{"formula": "ZrNbMoIr", "sg": "F-43m", "xc": "HSE06", "enthalpy of formation [eV/atom]": -0.56}
{"formula": "Mg2Cd5STe6", "sg": "R3m, No. 160", "case": "-1.2% biaxial strain in the (0001) plane", "xc": "r2SCAN", "mean atomic volume [Å³ per atom]": 32.8}